| compound | symmetry | system | functional | remark | result |
|---|---|---|---|---|---|
| CaHf5Al2N2 | P-1 | far pair | DFT (PBEsol) | - | electronic DOS in a window of about ±0.4 eV centered on the Fermi energy 0.582 states/eV per atom; pair interaction energy E_int (negative values indicate attraction) 0.105 eV |
| tetragonal MnFeAl2 | I-4m2 | neutral vacancy on the Al sublattice (site 1 of 2), 36 atoms/cell | DFT (PBEsol) | - | electronic DOS in a window of about ±0.4 eV centered on the Fermi energy 0.756 states/eV per atom; spin polarization near the Fermi level -32.23 %; total spin moment ms of the cell 42.17 μ_B; largest on-site spin moment 2.723 μ_B |
| Ge10Si5C | P1 | neutral Ge vacancy (site 5 of 10), 32-atom cell | r²SCAN+D3(BJ) | - | electronic DOS in a window of about ±0.4 eV centered on the Fermi energy 0.156 states/eV per atom |
| tetragonal YSc2Al | P4mm | Pb atom occupying an Al lattice site, 1 out of 8 | r²SCAN+rVV10 | - | electronic DOS in a window of about ±0.4 eV centered on the Fermi energy 1.128 states/eV per atom |
| cubic Rh7In | Fm-3m | Cd atom occupying an In lattice site, 1 out of 4 | r²SCAN+SOC | - | electronic DOS in a window of about ±0.4 eV centered on the Fermi energy 1.044 states/eV per atom |
| trigonal TiNb5Al2C4 | P-3m1 | - | HSE06 hybrid DFT | - | electronic DOS in a window of about ±0.4 eV centered on the Fermi energy 0.233 states/eV per atom |
| hexagonal Ta3Bi2S6 | P63/mcm | neutral O in an interstitial position, 44 atoms/cell | HSE06 hybrid DFT | - | electronic DOS in a window of about ±0.4 eV centered on the Fermi energy 0.293 states/eV per atom |
| hexagonal Zr3IrNi2Zn3 | P-62m | - | DFT (PBEsol) | - | electronic DOS in a window of about ±0.4 eV centered on the Fermi energy 0.725 states/eV per atom |
| orthorhombic TiNi4Cu3 | Fmmm | vanadium atom occupying a Ti lattice site, 1 out of 4 | HSE06 hybrid DFT | - | electronic DOS in a window of about ±0.4 eV centered on the Fermi energy 0.392 states/eV per atom |
| tetragonal TaPt2 | I4/mmm | - | r²SCAN+SOC | - | electronic DOS in a window of about ±0.4 eV centered on the Fermi energy 0.377 states/eV per atom |
| monoclinic ordered SnMoS3.5Te0.5 | Cm | - | r2SCAN meta-GGA | - | electronic DOS in a window of about ±0.4 eV centered on the Fermi energy 0.377 states/eV per atom |
| monoclinic Zr6C2NSe3 | C2/m | - | r2SCAN meta-GGA | - | electronic DOS in a window of about ±0.4 eV centered on the Fermi energy 0.381 states/eV per atom |
| monoclinic Pt7Ag5 | P2/m | Pd atom occupying an Ag lattice site (next to 5 Ag and 7 Pt), 1 out of 10 | r²SCAN+D3(BJ) | - | electronic DOS in a window of about ±0.4 eV centered on the Fermi energy 0.804 states/eV per atom |
| tetragonal La2Rh3GaSi4 | P-4m2 | neutral Si self-interstitial, 30 atoms/cell | DFT-LDA | - | electronic DOS in a window of about ±0.4 eV centered on the Fermi energy 0.480 states/eV per atom |
| orthorhombic Ag9Cu | Pmmm | neutral B in an interstitial position, 40 atoms/cell | r²SCAN+SOC | - | electronic DOS in a window of about ±0.4 eV centered on the Fermi energy 0.261 states/eV per atom |
| Hf5Ge3 | P63/mcm | Au substituting for Hf (15-fold site), 1 in 20 | r²SCAN+SOC | - | electronic DOS in a window of about ±0.4 eV centered on the Fermi energy 0.470 states/eV per atom |
| trigonal WSi2C3 | P3m1 | Sn atom occupying a C lattice site (next to 1 Si and 3 W), x_Sn = 8.33% | sX-LDA | doubtful: the cells may differ in a second way, such as a distortion that only some of them made, so their differences needn't come from the stated change | electronic DOS in a window of about ±0.4 eV centered on the Fermi energy 0.177 states/eV per atom |
| cubic Ag7Cu | Fm-3m | neutral N in an interstitial position, 32 atoms/cell | r²SCAN+D3(BJ) | - | electronic DOS in a window of about ±0.4 eV centered on the Fermi energy 0.299 states/eV per atom |
| tetragonal TiNb4C4 | I4/m | - | r2SCAN meta-GGA | - | electronic DOS in a window of about ±0.4 eV centered on the Fermi energy 0.405 states/eV per atom |
| ZnV2O4 | I41/amd | Bi substituting for V, 1 in 8 | DFT (PBEsol) | - | electronic DOS in a window of about ±0.4 eV centered on the Fermi energy 0.546 states/eV per atom; spin polarization near the Fermi level -8.76 %; total spin moment ms of the cell 0.718 μ_B; largest on-site spin moment 1.533 μ_B |
| Heusler MnIr2Ga | - | Cr atom occupying a Mn lattice site, 1 out of 8 | BEEF-vdW | - | electronic DOS in a window of about ±0.4 eV centered on the Fermi energy 0.509 states/eV per atom; spin polarization near the Fermi level 87.65 %; total spin moment ms of the cell 31.28 μ_B; largest on-site spin moment 3.463 μ_B |
| tetragonal Rh5Sn7 | I4mm | neutral antisite Sn on the Rh sublattice (10-fold site), 36 atoms/cell | r2SCAN meta-GGA | - | electronic DOS in a window of about ±0.4 eV centered on the Fermi energy 0.334 states/eV per atom |
| trigonal HfZrTaSe6 | P3m1 | Cl atom occupying a Se lattice site (site 2 of 6), 1 out of 24 | r²SCAN+D3(BJ) | - | electronic DOS in a window of about ±0.4 eV centered on the Fermi energy 0.337 states/eV per atom |
| monoclinic Ta2Nb5V5 | P2/m | - | optPBE-vdW | - | electronic DOS in a window of about ±0.4 eV centered on the Fermi energy 1.553 states/eV per atom |
| SrLa2Ag | P4mm | neutral Sr vacancy, 32-atom cell | HSE06 hybrid DFT | - | electronic DOS in a window of about ±0.4 eV centered on the Fermi energy 0.955 states/eV per atom |
| Y2RuIr3Si4 | C222 | - | vdW-DF-cx | - | electronic DOS in a window of about ±0.4 eV centered on the Fermi energy 0.495 states/eV per atom |
| IrPtGe2Si2 | C2/m | - | mBEEF | - | electronic DOS in a window of about ±0.4 eV centered on the Fermi energy 0.225 states/eV per atom |
| tetragonal Si4CSn2Ge | P-4m2 | - | SCAN | - | electronic DOS in a window of about ±0.4 eV centered on the Fermi energy 0.207 states/eV per atom |
| Ca6IrAg5 | C2/m | Pt substituting for Ag (next to 8 Ca), 1 in 15 | mBEEF | - | electronic DOS in a window of about ±0.4 eV centered on the Fermi energy 0.519 states/eV per atom |
| trigonal Zr8In2C3N3 | P-3m1 | neutral vacancy on the Zr sublattice (next to 6 N), 48 atoms/cell | r²SCAN+D3(BJ) | - | electronic DOS in a window of about ±0.4 eV centered on the Fermi energy 0.295 states/eV per atom |
| triclinic Ta3WTi2C6 | P-1 | neutral antisite Ta on the Ti sublattice, 24 atoms/cell | DFT (PBEsol) | - | electronic DOS in a window of about ±0.4 eV centered on the Fermi energy 0.305 states/eV per atom |
| tetragonal Au4Ag | I4/mmm | - | MS-PBEl | - | electronic DOS in a window of about ±0.4 eV centered on the Fermi energy 0.254 states/eV per atom |